Within r²SCAN+rVV10, a Na dopant on a Ca site in ordered Sr$_{0.5}$Ca$_{0.5}$SnO$_3$ [Pmn2$_1$] (1 out of 4) (remark: doubtful) is found to have a total spin magnetic moment of the cell of 0.197 μ_B and a maximum atom-resolved spin moment of 0.019 μ_B.